{"compound": "baddeleyite-type hafnium(IV) oxide", "system": "Hf-site Mg neighboring O-site S, charge +1, spin 1/2, on the O site with 3 Hf at a mean 2.08 Å, about C1 symmetry, nucleus: O with 4 Hf at 2.12 to 2.37 Å, 3.14 Å from the atom with the most spin", "method": "HSE06", "remark": "this charge is never the stable one", "¹⁷O principal hyperfine coupling constant (smallest in magnitude) [MHz]": -1.91, "intermediate-magnitude principal value of the ¹⁷O hyperfine tensor [MHz]": -1.94, "largest-magnitude principal value of the ¹⁷O hyperfine tensor [MHz]": -14.2, "core-polarization contribution to the ¹⁷O isotropic hyperfine coupling constant [MHz]": 3.25}
{"compound": "α-Al2O3", "space_group": "R-3c", "system": "C on Al's site next to Ca on Al's site, charge +1, spin 1/2, about C1 symmetry, nucleus: O with 2 Al at 1.80 to 1.83 Å and 1 Ca at 2.08 Å, with the most spin", "method": "HSE06", "remark": "a lower, rearranged state exists", "¹⁷O principal hyperfine coupling constant (smallest in magnitude) [MHz]": 27.3, "intermediate-magnitude principal value of the ¹⁷O hyperfine tensor [MHz]": 27.9, "largest-magnitude principal value of the ¹⁷O hyperfine tensor [MHz]": -290, "core-polarization contribution to the ¹⁷O isotropic hyperfine coupling constant [MHz]": 87.8}